Computed values

Calculations on tetragonal YMgRh4Al2 (space group P4/mmm) with DFT (r2SCAN) yield a unscreened plasma energy of free electrons of 4.05 eV, a least unscreened plasma energy over polarisations of 3.93 eV, a lowest plasmon of 16.28 eV, a plasmonic quality −ε1/ε2 at 633 nm of 0.07, a sunlight absorbed by an opaque piece of 45 % and a daylight through a 10 nm film of 28 %.